We ran rev-vdW-DF2 on the CHCCHO/Co(0001) adsorption system (remark: this method missed its lab check on binding energies) and found that its harmonic Gibbs free energy of adsorption at 10 Pa and 200 °C is -1.97 eV, its harmonic Gibbs free energy of adsorption at 10 Pa and 300 °C is -1.67 eV and its harmonic Gibbs free energy of adsorption at 10 Pa and 400 °C is -1.38 eV. We ran r²SCAN+rVV10//rev-vdW-DF2 on the (CH3)2NNH2/Ir(111) adsorption system (remark: the same calculation in rev-vdW-DF2 missed its lab check on binding energies) and found that its harmonic Gibbs free energy of adsorption at 10 Pa and 200 °C is -0.76 eV, its harmonic Gibbs free energy of adsorption at 10 Pa and 300 °C is -0.48 eV and its harmonic Gibbs free energy of adsorption at 10 Pa and 400 °C is -0.20 eV. We ran r²SCAN+rVV10//rev-vdW-DF2 on Al(Me-amd)I2 adsorbed on Al/Ir-terminated IrAl(110) (Me-amd: N,N'-dimethylacetamidinate) (remark: the same calculation in rev-vdW-DF2 missed its lab check on binding energies; an adsorbate has partly split; some starts fell apart, so it may be short-lived) and found that its harmonic Gibbs free energy of adsorption at 10 Pa and 200 °C is -1.18 eV, its harmonic Gibbs free energy of adsorption at 10 Pa and 300 °C is -0.83 eV and its harmonic Gibbs free energy of adsorption at 10 Pa and 400 °C is -0.48 eV. When CO on (131)-oriented C54 TiSi2 with a mixed Si/Ti terminating layer (crystal axes chosen so that a < b < c) is calculated with optB88-vdW//rev-vdW-DF2 (remark: the same calculation in rev-vdW-DF2 missed its lab check on binding energies), the harmonic Gibbs free energy of adsorption at 10 Pa and 200 °C is -0.59 eV, the harmonic Gibbs free energy of adsorption at 10 Pa and 300 °C is -0.35 eV and the harmonic Gibbs free energy of adsorption at 10 Pa and 400 °C is -0.10 eV. When SiBrCl3 adspecies on the Si termination of NbSi2(10-12) is calculated with optB88-vdW//rev-vdW-DF2 (remark: the same calculation in rev-vdW-DF2 missed its lab check on binding energies), the harmonic Gibbs free energy of adsorption at 10 Pa and 200 °C is 0.71 eV, the harmonic Gibbs free energy of adsorption at 10 Pa and 300 °C is 0.96 eV and the harmonic Gibbs free energy of adsorption at 10 Pa and 400 °C is 1.20 eV. We ran rev-vdW-DF2 on HMe-amd adsorbed on Al-terminated θ-CuAl2(001) (HMe-amd: N,N'-dimethylacetamidine) (remark: this method missed its lab check on binding energies) and found that its harmonic Gibbs free energy of adsorption at 10 Pa and 200 °C is -0.54 eV, its harmonic Gibbs free energy of adsorption at 10 Pa and 300 °C is -0.22 eV and its harmonic Gibbs free energy of adsorption at 10 Pa and 400 °C is 0.10 eV. We ran RPBE//rev-vdW-DF2 on CH3NCH2 adsorbed on Hf/N-terminated HfN(100) (remark: the same calculation in rev-vdW-DF2 missed its lab check on binding energies; the program warned about an electronic state) and found that its harmonic Gibbs free energy of adsorption at 10 Pa and 200 °C is -0.10 eV, its harmonic Gibbs free energy of adsorption at 10 Pa and 300 °C is 0.16 eV and its harmonic Gibbs free energy of adsorption at 10 Pa and 400 °C is 0.42 eV. When CH2CHCCH adsorbate on PtSi(011) with Si termination, indexed with axes b < a < c is calculated with rev-vdW-DF2 (remark: this method missed its lab check on binding energies), the harmonic Gibbs free energy of adsorption at 10 Pa and 200 °C is -1.42 eV, the harmonic Gibbs free energy of adsorption at 10 Pa and 300 °C is -1.13 eV and the harmonic Gibbs free energy of adsorption at 10 Pa and 400 °C is -0.84 eV. We ran optB88-vdW//rev-vdW-DF2 on tmeda adsorbed on Ni-terminated δ-Ni2Si(100) (axes b < a < c) (tmeda: tetramethylethylenediamine) (remark: the same calculation in rev-vdW-DF2 missed its lab check on binding energies) and found that its harmonic Gibbs free energy of adsorption at 10 Pa and 200 °C is -0.97 eV, its harmonic Gibbs free energy of adsorption at 10 Pa and 300 °C is -0.66 eV and its harmonic Gibbs free energy of adsorption at 10 Pa and 400 °C is -0.36 eV. When CH3I adsorbed on RhSi(011) (MnP type, b < a < c setting) with Si termination is calculated with r²SCAN+rVV10//rev-vdW-DF2 (remark: the same calculation in rev-vdW-DF2 missed its lab check on binding energies), the harmonic Gibbs free energy of adsorption at 10 Pa and 200 °C is 0.36 eV, the harmonic Gibbs free energy of adsorption at 10 Pa and 300 °C is 0.58 eV and the harmonic Gibbs free energy of adsorption at 10 Pa and 400 °C is 0.79 eV. When CH3F adsorbate on IrSi(011) with Si termination, indexed with axes b < a < c is calculated with r²SCAN+rVV10//rev-vdW-DF2 (remark: the same calculation in rev-vdW-DF2 missed its lab check on binding energies), the harmonic Gibbs free energy of adsorption at 10 Pa and 200 °C is 0.59 eV, the harmonic Gibbs free energy of adsorption at 10 Pa and 300 °C is 0.79 eV and the harmonic Gibbs free energy of adsorption at 10 Pa and 400 °C is 0.99 eV. We ran r²SCAN+rVV10//rev-vdW-DF2 on the SiBr2(CH3)2/Mo(110) adsorption system (remark: the same calculation in rev-vdW-DF2 missed its lab check on binding energies) and found that its harmonic Gibbs free energy of adsorption at 10 Pa and 200 °C is 0.20 eV, its harmonic Gibbs free energy of adsorption at 10 Pa and 300 °C is 0.45 eV and its harmonic Gibbs free energy of adsorption at 10 Pa and 400 °C is 0.70 eV. When Ta(CH3O)5 adsorbed on Al-terminated Al3Ta(110) is calculated with rev-vdW-DF2 (remark: this method missed its lab check on binding energies; some starts fell apart, so it may be short-lived), the harmonic Gibbs free energy of adsorption at 10 Pa and 200 °C is -1.73 eV, the harmonic Gibbs free energy of adsorption at 10 Pa and 300 °C is -1.40 eV and the harmonic Gibbs free energy of adsorption at 10 Pa and 400 °C is -1.07 eV. When HN(CH3)2* on Al/Rh-terminated RhAl(110) is calculated with r²SCAN+rVV10//rev-vdW-DF2 (remark: the same calculation in rev-vdW-DF2 missed its lab check on binding energies), the harmonic Gibbs free energy of adsorption at 10 Pa and 200 °C is 0.08 eV, the harmonic Gibbs free energy of adsorption at 10 Pa and 300 °C is 0.33 eV and the harmonic Gibbs free energy of adsorption at 10 Pa and 400 °C is 0.58 eV. When SiI2 adsorbed on Si-terminated t-MoSi2(112) is calculated with optB88-vdW//rev-vdW-DF2 (remark: the same calculation in rev-vdW-DF2 missed its lab check on binding energies; a pose with a barely broken bond is lower; some starts fell apart, so it may be short-lived), the harmonic Gibbs free energy of adsorption at 10 Pa and 200 °C is -0.99 eV, the harmonic Gibbs free energy of adsorption at 10 Pa and 300 °C is -0.71 eV and the harmonic Gibbs free energy of adsorption at 10 Pa and 400 °C is -0.44 eV. When cyclo[CH2CH2CH2CH2CH2] adsorbed on Mo/N-terminated β-Mo2N(001) is calculated with rev-vdW-DF2 (remark: this method missed its lab check on binding energies), the harmonic Gibbs free energy of adsorption at 10 Pa and 200 °C is 0.52 eV, the harmonic Gibbs free energy of adsorption at 10 Pa and 300 °C is 0.77 eV and the harmonic Gibbs free energy of adsorption at 10 Pa and 400 °C is 1.00 eV. When AlH(CH3)Cl on Al-terminated gamma-TiAl(110) is calculated with rev-vdW-DF2 (remark: this method missed its lab check on binding energies), the harmonic Gibbs free energy of adsorption at 10 Pa and 200 °C is -0.43 eV, the harmonic Gibbs free energy of adsorption at 10 Pa and 300 °C is -0.16 eV and the harmonic Gibbs free energy of adsorption at 10 Pa and 400 °C is 0.10 eV. We ran rev-vdW-DF2 on CH3CH2CH3* on N/Ti-terminated TiN(100) (remark: this method missed its lab check on binding energies) and found that its harmonic Gibbs free energy of adsorption at 10 Pa and 200 °C is 0.76 eV, its harmonic Gibbs free energy of adsorption at 10 Pa and 300 °C is 0.98 eV and its harmonic Gibbs free energy of adsorption at 10 Pa and 400 °C is 1.19 eV. We ran optB88-vdW//rev-vdW-DF2 on WO2Br adsorbed on W(110) (remark: the same calculation in rev-vdW-DF2 missed its lab check on binding energies) and found that its harmonic Gibbs free energy of adsorption at 10 Pa and 200 °C is -3.82 eV, its harmonic Gibbs free energy of adsorption at 10 Pa and 300 °C is -3.51 eV and its harmonic Gibbs free energy of adsorption at 10 Pa and 400 °C is -3.22 eV. When Ni(CH2CHCH2)Cp adsorbed on Ni/Si-terminated NiSi(111) is calculated with rev-vdW-DF2 (remark: this method missed its lab check on binding energies), the harmonic Gibbs free energy of adsorption at 10 Pa and 200 °C is -0.48 eV, the harmonic Gibbs free energy of adsorption at 10 Pa and 300 °C is -0.19 eV and the harmonic Gibbs free energy of adsorption at 10 Pa and 400 °C is 0.10 eV. We ran optB88-vdW//rev-vdW-DF2 on Al(CH3CH(CH3)O)(N(CH3)2)2 adsorbed on Al-terminated Al3Ti(110) (remark: the same calculation in rev-vdW-DF2 missed its lab check on binding energies) and found that its harmonic Gibbs free energy of adsorption at 10 Pa and 200 °C is -1.32 eV, its harmonic Gibbs free energy of adsorption at 10 Pa and 300 °C is -0.96 eV and its harmonic Gibbs free energy of adsorption at 10 Pa and 400 °C is -0.61 eV. We ran r²SCAN+rVV10//rev-vdW-DF2 on atomic Cl adsorbed on Si-terminated CoSi2(111) (remark: the same calculation in rev-vdW-DF2 missed its lab check on binding energies) and found that its harmonic Gibbs free energy of adsorption at 10 Pa and 200 °C is -2.37 eV, its harmonic Gibbs free energy of adsorption at 10 Pa and 300 °C is -2.16 eV and its harmonic Gibbs free energy of adsorption at 10 Pa and 400 °C is -1.95 eV. When the ZnCl2/Ru(0001) adsorption system is calculated with RPBE//rev-vdW-DF2 (remark: the same calculation in rev-vdW-DF2 missed its lab check on binding energies; some starts fell apart, so it may be short-lived), the harmonic Gibbs free energy of adsorption at 10 Pa and 200 °C is 0.32 eV, the harmonic Gibbs free energy of adsorption at 10 Pa and 300 °C is 0.54 eV and the harmonic Gibbs free energy of adsorption at 10 Pa and 400 °C is 0.76 eV. When CH2NH* on Al/Co-terminated CoAl(110) is calculated with optB88-vdW//rev-vdW-DF2 (remark: the same calculation in rev-vdW-DF2 missed its lab check on binding energies), the harmonic Gibbs free energy of adsorption at 10 Pa and 200 °C is -0.55 eV, the harmonic Gibbs free energy of adsorption at 10 Pa and 300 °C is -0.27 eV and the harmonic Gibbs free energy of adsorption at 10 Pa and 400 °C is 0.01 eV.